Q: What does PBE0-D3(BJ) give for the gas-phase reaction Si(OH)(OtBu)3 → Si(OtBu)3 + OH (remark: not checked against measurements)?
A: The bond dissociation enthalpy at 298 K is 551.0 kJ/mol and the reaction entropy at 298 K and 1 bar is 167 J/(mol K).

Q: What does r2SCAN-D4//PBE0-D3(BJ) give for the gas-phase reaction Hf(OMe)4(NHMe2) → Hf(OMe)4 + HNMe2 (remark: not checked against measurements)?
A: The bond dissociation enthalpy at 298 K is 74.2 kJ/mol.

Q: What does ωB97M(2)//PBE0-D3(BJ) give for the gas-phase reaction Ru(allyl)2(cod) → Ru(allyl)(cod) + allyl (cod: 1,5-cyclooctadiene) (remark: not checked against measurements; far from the other functionals)?
A: The bond dissociation enthalpy at 298 K is 296.2 kJ/mol.

Task: estimate the ωB97M(2)//PBE0-D3(BJ) result for the gas-phase reaction SiHMe(OEt)2 → SiMe(OEt)2 + H.
Answer: bond dissociation enthalpy at 298 K 401.8 kJ/mol

Task: estimate the ωB97M-V//PBE0-D3(BJ) result for the gas-phase reaction NiCl2(C2H4) → NiCl2 + C2H4 (remark: this method missed its lab check).
Answer: bond dissociation enthalpy at 298 K 57.8 kJ/mol, Gibbs energy of reaction at 298 K and 1 bar 21 kJ/mol, Gibbs energy of reaction at 500 K and 1 bar -5 kJ/mol and Gibbs energy of reaction at 700 K and 1 bar -30 kJ/mol

Q: What does r2SCAN-D4//PBE0-D3(BJ) give for the gas-phase reaction SiF3Cl → SiF2Cl + F?
A: The bond dissociation enthalpy at 298 K is 652.5 kJ/mol.

Q: What does ωB97M(2)//PBE0-D3(BJ) give for the gas-phase reaction WCl4(OH)2 → WCl3(OH)2 + Cl?
A: The bond dissociation enthalpy at 298 K is 224.7 kJ/mol.

Q: What does CCSD(T)//PBE0-D3(BJ) give for the gas-phase reaction Si(NHMe)(NMe2)3 → Si(NMe2)3 + NHMe (remark: not checked against measurements)?
A: The bond dissociation enthalpy at 298 K is 438.5 kJ/mol.

Task: estimate the ωB97M-V//PBE0-D3(BJ) result for the gas-phase reaction InMe2F → InMe2 + F (remark: not checked against measurements).
Answer: bond dissociation enthalpy at 298 K 508.9 kJ/mol, Gibbs energy of reaction at 298 K and 1 bar 469 kJ/mol, Gibbs energy of reaction at 500 K and 1 bar 441 kJ/mol and Gibbs energy of reaction at 700 K and 1 bar 413 kJ/mol

Task: estimate the ωB97M(2)//PBE0-D3(BJ) result for the gas-phase reaction RhF → Rh + F (remark: not checked against measurements; spin-orbit coupling is treated only roughly; a ground state's spin is unsure; the program warned about an electronic state).
Answer: bond dissociation enthalpy at 298 K 416.5 kJ/mol

Task: estimate the ωB97M(2)//PBE0-D3(BJ) result for the gas-phase reaction B(NHMe)3 → B(NHMe)2 + NHMe (remark: not checked against measurements).
Answer: bond dissociation enthalpy at 298 K 496.8 kJ/mol

Q: What does ωB97M-V//PBE0-D3(BJ) give for the gas-phase reaction TiEt(NMe2)3 → Ti(NMe2)3 + Et?
A: The bond dissociation enthalpy at 298 K is 241.9 kJ/mol, the Gibbs energy of reaction at 298 K and 1 bar is 187 kJ/mol, the Gibbs energy of reaction at 500 K and 1 bar is 149 kJ/mol and the Gibbs energy of reaction at 700 K and 1 bar is 112 kJ/mol.

Q: What does ωB97M-V//PBE0-D3(BJ) give for the gas-phase reaction SnMe(NMe2)3 → Sn(NMe2)3 + Me?
A: The bond dissociation enthalpy at 298 K is 269.1 kJ/mol, the Gibbs energy of reaction at 298 K and 1 bar is 224 kJ/mol, the Gibbs energy of reaction at 500 K and 1 bar is 191 kJ/mol and the Gibbs energy of reaction at 700 K and 1 bar is 159 kJ/mol.

Task: estimate the ωB97M-V//PBE0-D3(BJ) result for the gas-phase reaction ScF2 → ScF + F (remark: not checked against measurements; spin-contaminated; a ground state's spin is unsure).
Answer: bond dissociation enthalpy at 298 K 618.3 kJ/mol, Gibbs energy of reaction at 298 K and 1 bar 587 kJ/mol, Gibbs energy of reaction at 500 K and 1 bar 566 kJ/mol and Gibbs energy of reaction at 700 K and 1 bar 544 kJ/mol

Q: What does ωB97M-V//PBE0-D3(BJ) give for the gas-phase reaction ScCl2(NEt2) → ScCl2 + NEt2 (remark: not checked against measurements; unsure, as CCSD(T) disagrees)?
A: The bond dissociation enthalpy at 298 K is 364.6 kJ/mol, the Gibbs energy of reaction at 298 K and 1 bar is 310 kJ/mol, the Gibbs energy of reaction at 500 K and 1 bar is 272 kJ/mol and the Gibbs energy of reaction at 700 K and 1 bar is 233 kJ/mol.

Q: What does PBE0-D3(BJ) give for the gas-phase reaction Fe(hfac)3 → Fe(hfac)2 + hfac (hfac: hexafluoroacetylacetonato) (remark: not checked against measurements; a ground state's spin is unsure)?
A: The bond dissociation enthalpy at 298 K is 215.3 kJ/mol and the reaction entropy at 298 K and 1 bar is 210 J/(mol K).

Q: What does ωB97M-V//PBE0-D3(BJ) give for the gas-phase reaction SiCl2(NH2Me) → SiCl2 + MeNH2 (remark: not checked against measurements)?
A: The bond dissociation enthalpy at 298 K is 107.1 kJ/mol, the Gibbs energy of reaction at 298 K and 1 bar is 61 kJ/mol, the Gibbs energy of reaction at 500 K and 1 bar is 29 kJ/mol and the Gibbs energy of reaction at 700 K and 1 bar is -2 kJ/mol.

Task: estimate the ωB97M(2)//PBE0-D3(BJ) result for the gas-phase reaction B(CH2Ph)Cl2 → BCl2 + CH2Ph (remark: not checked against measurements).
Answer: bond dissociation enthalpy at 298 K 392.9 kJ/mol

Task: estimate the r2SCAN-D4//PBE0-D3(BJ) result for the gas-phase reaction BBr3(OMe2) → BBr3 + Me2O (remark: this method missed its lab check).
Answer: bond dissociation enthalpy at 298 K 48.0 kJ/mol

Q: What does ωB97M(2)//PBE0-D3(BJ) give for the gas-phase reaction NbCl4(OSiMe3) → NbCl4 + OSiMe3 (remark: not checked against measurements)?
A: The bond dissociation enthalpy at 298 K is 404.2 kJ/mol.

Q: What does r2SCAN-D4//PBE0-D3(BJ) give for the gas-phase reaction FeCl2 → FeCl + Cl (remark: a ground state's spin is unsure)?
A: The bond dissociation enthalpy at 298 K is 471.4 kJ/mol.

Task: estimate the ωB97M(2)//PBE0-D3(BJ) result for the gas-phase reaction PFCl2 → PCl2 + F.
Answer: bond dissociation enthalpy at 298 K 486.7 kJ/mol

Task: estimate the PBE0-D3(BJ) result for the gas-phase reaction Mg(OSiMe3)2 → Mg(OSiMe3) + OSiMe3 (remark: not checked against measurements).
Answer: bond dissociation enthalpy at 298 K 451.0 kJ/mol and reaction entropy at 298 K and 1 bar 173 J/(mol K)

Task: estimate the ωB97M-V//PBE0-D3(BJ) result for the gas-phase reaction SCl2 → SCl + Cl (remark: not checked against measurements).
Answer: bond dissociation enthalpy at 298 K 257.5 kJ/mol, Gibbs energy of reaction at 298 K and 1 bar 222 kJ/mol, Gibbs energy of reaction at 500 K and 1 bar 197 kJ/mol and Gibbs energy of reaction at 700 K and 1 bar 172 kJ/mol

Task: estimate the ωB97M-V//PBE0-D3(BJ) result for the gas-phase reaction GeI3 → GeI2 + I.
Answer: bond dissociation enthalpy at 298 K 89.9 kJ/mol, Gibbs energy of reaction at 298 K and 1 bar 53 kJ/mol, Gibbs energy of reaction at 500 K and 1 bar 26 kJ/mol and Gibbs energy of reaction at 700 K and 1 bar -1 kJ/mol

Task: estimate the ωB97M(2)//PBE0-D3(BJ) result for the gas-phase reaction SbF → Sb + F.
Answer: bond dissociation enthalpy at 298 K 400.7 kJ/mol

Q: What does ωB97M-V//PBE0-D3(BJ) give for the gas-phase reaction SiH3(NEtMe) → SiH3 + NEtMe (remark: not checked against measurements)?
A: The bond dissociation enthalpy at 298 K is 374.5 kJ/mol, the Gibbs energy of reaction at 298 K and 1 bar is 324 kJ/mol, the Gibbs energy of reaction at 500 K and 1 bar is 289 kJ/mol and the Gibbs energy of reaction at 700 K and 1 bar is 255 kJ/mol.

Task: estimate the PBE0-D3(BJ) result for the gas-phase reaction GeHI3 → GeI3 + H.
Answer: bond dissociation enthalpy at 298 K 276.5 kJ/mol and reaction entropy at 298 K and 1 bar 121 J/(mol K)

Task: estimate the ωB97M-V//PBE0-D3(BJ) result for the gas-phase reaction Mo(C6H6)(CO)3 → Mo(CO)3 + C6H6 (remark: not checked against measurements).
Answer: bond dissociation enthalpy at 298 K 260.1 kJ/mol, Gibbs energy of reaction at 298 K and 1 bar 210 kJ/mol, Gibbs energy of reaction at 500 K and 1 bar 174 kJ/mol and Gibbs energy of reaction at 700 K and 1 bar 139 kJ/mol

Task: estimate the ωB97M(2)//PBE0-D3(BJ) result for the gas-phase reaction ScMe3 → ScMe2 + Me (remark: not checked against measurements).
Answer: bond dissociation enthalpy at 298 K 281.5 kJ/mol

Task: estimate the ωB97M(2)//PBE0-D3(BJ) result for the gas-phase reaction B(nBu)Cl2 → BCl2 + nBu (remark: not checked against measurements).
Answer: bond dissociation enthalpy at 298 K 438.5 kJ/mol

Q: What does r2SCAN-D4//PBE0-D3(BJ) give for the gas-phase reaction GaH2(SMe) → GaH2 + SMe (remark: not checked against measurements)?
A: The bond dissociation enthalpy at 298 K is 337.8 kJ/mol.